Task: estimate the DFT (r2SCAN) result for Ni substituting for Ru at the Σ7 (321)[-111] symmetric tilt grain boundary in CsCl-type RuAl (1.0 solute atoms per nm²).
Answer: shortest Ni-Al distance 2.41 Å, shortest Ni-Ru distance 2.74 Å, Bader charge of the Ni solute -1.66 e and expansion normal to the boundary, relative to the clean one -0.05 Å